Calculated properties

tetragonal IrCs$_{2}$Cl$_{2}$Br$_{4}$ (I4/mmm) by SevenNet-0 (machine-learned potential) (remark: without LO-TO splitting) => highest phonon wavenumber at q = 0 (without LO–TO splitting) 290 cm^-1